DFT results

We ran DFT (PBEsol) on CdPb4SSe4 (No. 87) and found that its E_form is -0.5 eV/atom. When GaB5N4P2 (P-6m2) is calculated with rVV10, the E_form is 0.1 eV/atom. We ran DFT-LDA on SnGe12Si3 (No. 6) and found that its E_form is 0.0 eV/atom. When titanium diselenide (TiSe2) (No. 136) is calculated with r2SCAN meta-GGA, the E_form is -1.2 eV/atom.